removal of one bromine atom from an isolated TaBr<sub>5</sub> molecule to leave TaBr<sub>4</sub> / PBE0-D3(BJ)//ωB97X-D3(BJ) (remark: not checked against measurements) / BDE at 0 K 2.88 eV